PBEsol+SOC gives Ba₂UZnO₆ in Fm3̄m, No. 225 (+4.5% biaxial strain in the (001) plane) a volume of 15 Å³/atom.